Computed values

Within PBEsol, trigonal ordered BeHg0.5Zn0.5Te2 (P3m1, #156) is found to have a hole effective mass mh* harmonically averaged over directions of 0.244 m0, a Hill shear modulus of 24.38 GPa, an isotropic Young's modulus in the Voigt–Reuss–Hill (VRH) scheme of 63.06 GPa, a C11 of 80.83 GPa and a C12 of 32.77 GPa.
Na2HfAs2 (P-3m1) was studied in PBEsol+SOC, where its density of states N(E) averaged over approximately EF ± 0.2 eV equals 0.126 states/eV per atom.
monoclinic AlBiO3 (C2/m, #12) ((001) biaxial strain, ε = +2%) was studied in r2SCAN+D4, where its calculated minimum direct band gap equals 3.521 eV.
Within AM05+U, tetragonal ordered ZnS0.25Se0.5Te0.25 (I-42m, #121) (-3% [001] uniaxial strain) is found to have an E_strain of 3.122 meV atom⁻¹ and a σ (uniaxial, tension positive) of -1.438 GPa.